Simulation summary

Li4FeSbO6 in C2 / r2SCAN+U, with PBEsol+U's ε∞ / maximum thickness-extensional electromechanical coupling k_t²: 0.0 % / maximum piezoelectric voltage constant g_33: 7.4 mV m/N / maximum piezoelectric energy-harvesting FOM (e31,f)²/(ε_0ε_r): 0.1 GPa / maximum thickness-shear mode (TSM) coupling k²: 0.1 %
MoO(PO4) in Cc / r2SCAN+U, with HSE06's ε∞ / maximum thickness-extensional electromechanical coupling k_t²: 29.9 % / maximum piezoelectric voltage constant g_33: 167.7 mV m/N / maximum piezoelectric energy-harvesting FOM (e31,f)²/(ε_0ε_r): 17.7 GPa / maximum thickness-shear mode (TSM) coupling k²: 22.5 %
ordered Mg0.6Hg0.4Se in I-4m2 / r2SCAN+rVV10 / maximum thickness-extensional electromechanical coupling k_t²: 1.5 % / highest longitudinal piezoelectric charge constant: 8.0 pC/N / largest e_33 over all crystal orientations: 0.36 C/m2 / largest transverse piezoelectric stress coefficient e31,f of a film clamped in plane: 0.34 C/m2 / maximum piezoelectric voltage constant g_33: 75.4 mV m/N / maximum piezoelectric energy-harvesting FOM (e31,f)²/(ε_0ε_r): 1.1 GPa
AlN / r2SCAN / maximum thickness-extensional electromechanical coupling k_t²: 6.8 % / highest longitudinal piezoelectric charge constant: 5.0 pC/N / largest e_33 over all crystal orientations: 1.50 C/m2 / largest transverse piezoelectric stress coefficient e31,f of a film clamped in plane: 1.00 C/m2 / maximum piezoelectric voltage constant g_33: 55.5 mV m/N / maximum piezoelectric energy-harvesting FOM (e31,f)²/(ε_0ε_r): 11.6 GPa